DFT results

formula; case; theory; mean separation of the defect's boron atom from 2 neighbouring oxygen atoms [angstrom]; defect bond length d_F-Mg (shortest) [angstrom]
MgO; F_O–B_Mg complex, Cs-symmetric defect, net charge 0; PBEsol at r2SCAN's lattice; 1.466; 1.857